- +4% strained Pt/Pt/Pd(111) slab with adsorbed O atoms: HSE06 (free layers: 2, layers: 4) incremental adsorption energy of O from 1/2 to 1 ML coverage 0.17 eV